First-principles data

| compound | symmetry | case | observed | theory | result |
|---|---|---|---|---|---|
| orthorhombic NaLaSnSe4 | Ama2 | - | - | at 0 K, r2SCAN+rVV10 | max. clamped EO coefficient rij 8.61 pm/V; maximum n³r (clamped) 151.8 pm/V; clamped n³r/ε in the optimal direction (ε parallel to the applied field) 10.34 pm/V |
| rhombohedral RbTa(BO3)2 | R-3 | - | - | r2SCAN | theoretical density 4.84 g/cm^3; E_hull (compound itself excluded from the hull) 11 meV per atom; atomisation energy per atom 6.58 eV/atom |
| rhombohedral K2NbVO6 | R3m | - | - | HSE06 | calculated band gap 3.5 eV |
| monoclinic Li4TiGeO6 | C2/c | - | - | r2SCAN | volume per atom 9 Å3/atom |
| orthorhombic SrNiSn2 | Cmcm | - | - | r2SCAN | fraction of incident solar radiation absorbed by a flat surface 47 %; Q_LSP (−ε′/ε″) at 633 nm 0.00; power reflection coefficient at 633 nm 44 %; daylight transmittance at a film thickness of 10 nm 37 %; 633 nm reflectivity contrast between light polarizations 2 points; average interband ε2 from 800 to 2500 nm 21.7 |
| orthorhombic Ba2GeS4 | Pnma | - | - | HSE06 | calculated minimum direct band gap 3.37 eV |
| TlSbO2 | C2/c | - | - | r2SCAN, of the electrons alone, at long wavelengths | birefringence 0.186; refractive index n 2.310 |
| RuCu2AlSi | P4/mmm | - | - | r2SCAN | volume per atom 12 Å3/atom |
| KSrTa2O6 | P4/mmm | wavelength: 633, thickness: 10 | - | PBE, from the optical spectrum | intraband plasma frequency 3.78 eV |
| monoclinic AgAuO2 | P21/c | - | - | the Bethe-Salpeter equation (on r2SCAN's bands) | lowest singlet exciton binding energy from the Bethe–Salpeter equation 0.169 eV; energy of the first bright exciton relative to the lowest singlet exciton 41 meV; E(first non-dark singlet) − E(S1) 41 meV; total oscillator strength f_tot of the first bright exciton 0.32 per nm³; lowest bright exciton oscillator strength for optimally polarised light 1.0 per nm³; singlet–triplet exchange splitting of the lowest exciton 96.1 meV |
| tetragonal PbSn2S3 | I4/mmm | - | - | r2SCAN+rVV10 | minimum optical phonon frequency at q = 0 -77 cm⁻¹; highest Γ-point phonon frequency without LO–TO splitting 195 cm⁻¹ |
| hexagonal KHgSb | P63/mmc | - | - | r2SCAN+rVV10 | formation energy per atom -0.4 eV/atom |
| orthorhombic BaBiO2I | Cmcm | - | - | r2SCAN+rVV10 | formation energy per atom -2.1 eV/atom |
| monoclinic TlCrGeS4 | P2/m | - | - | r2SCANh | Eg (r2SCANh) 0.74 eV; ΔEg (smallest vertical gap minus band gap, r²SCANh) 0.32 eV |
| CuInSi4As4 | P1 | - | - | HSE06 | magnetic moment per atom 0.0 μB/atom |
| Sc3ReC4 | Immm | no spin | - | r2SCAN | volume per atom 12 Å3/atom |
| monoclinic Cs2Pd3Si3 | C2 | - | - | r2SCAN+rVV10 | free-carrier plasma frequency along the direction where it is highest 1.66 eV; ωp,mid/ωp,min 1.0 |
| trigonal CaCd2P2 | P-3m1 | - | - | r2SCAN, averaged at 300 K | average effective mass of holes 0.48 mₑ |
| Cs2CO3 | P21/c | - | density = 4.2 g/cm³ (298 K) | r2SCAN | theoretical density 4.26 g/cm^3; atomisation energy per atom 4.80 eV/atom |
| GeAsSe | Amm2 | - | - | r2SCAN+rVV10 | formation energy per atom -0.1 eV/atom |
| Sr2(TeO3)Br2 | P1 | - | - | r2SCAN | theoretical density 4.19 g/cm^3; E_hull (compound itself excluded from the hull) 132 meV per atom; atomisation energy per atom 4.27 eV/atom |
| cubic YScFe4 | F-43m | - | - | PBE | magnetic moment per atom 1.0 μB/atom |
| B2 LuAu | Pm-3m | compare: structure | - | PBEsol against the same structure | PBEsol energy above the lower-energy polymorph reported for this attempt 7 meV per atom |
| tetragonal YMg2In | P4/mmm | - | - | phonons alone in r2SCAN, at 300 K | mean free path of conduction electrons at 300 K with the r2SCAN meta-GGA 10.1 nm |